formula  symmetry  case  method  remark  result
A-La₂O₃  -  complex formed by a vacant O site and a Sr dopant on a La site, charge +1, on the O site with 4 La at 2.37 to 2.45 Å, atom: Sr with 6 O at 2.44 to 2.68 Å, part of the defect  PBEsol ΔSCF on r2SCAN geometries  such values missed their lab check, which had only other elements  Sr 3d binding energy minus that of strontium substituting for lanthanum in charge state -1 0.20 eV
monoclinic ZrO2  P21/c  Si on Zr's site next to Sr on Zr's site, charge -2, atom: Sr with 7 O at 2.26 to 2.53 Å, part of the defect  r2SCAN ΔSCF  such values missed their lab check, which had only other elements  Sr 3d binding energy minus that of strontium substituting for zirconium in charge state -2 0.43 eV; initial-state component of the Sr 3d XPS chemical shift, referenced to strontium substituting for zirconium in the -2 charge state 0.38 eV; Sr 3d XPS shift due to final-state effects (referenced to strontium substituting for zirconium in the -2 charge state) 0.05 eV